rVV10 predicts that C5H5Cl3Zr (space group P2_1/m, No. 11) (under 1.5 GPa) has a V/N of 13.4 A^3/atom.
Stillinger-Weber (force field) predicts that Cd4Hg2SeSTe4 (space group C222) (+0.5% biaxial strain in the (001) plane) has a V/N of 31.3 A^3/atom.
r²SCAN predicts that Sc2FeZn4Ge2 (space group I4/mmm, No. 139) (spins antiparallel between neighbouring (110) planes) has a V/N of 16.9 A^3/atom.
N12 predicts that zinc gallium selenide (space group Fd-3m, No. 227) (uniaxially strained by -4.5% along [110]) has a V/N of 21.1 A^3/atom.